Simulation summary

Q: What does TASK give for C on Si's site near the interface of SiO2 on the polar faces of 4H-SiC (5.2 Å into the amorphous SiO2 from interface 2, the C face, (000-1), of 4H-SiC against SiO2, at a site bonded to 4 O) (remark: one site in one model; one charge is only metastable; not converged with the cell's size; the same calculation in HSE06 missed its lab check)?
A: The transition level above valence band of 4H-SiC (0/-2) is 3.36 eV.